Simulation summary

Calculations on W2Mo2S3Se5 (P3m1) with PBE+D3(BJ) yield a V/N of 19 Å^3/atom.
In experiments on NbN (phase not stated), the formation enthalpy is -237.7 kJ/mol (298 K). With DFT-LDA, we obtain for NbN (niobium nitride) (P63mc) (remark: doubtful: it includes the strain energy of another functional's geometry) a ΔE_f of -1.3 eV atom⁻¹.